Simulation summary

- Zn₅HgS₆ in P3m1, no. 156: PBE0@PBE calculated band gap Eg 2.7 eV
- Sr2HfPbO6 in I4/m: DFT-PBE calculated band gap Eg 2.8 eV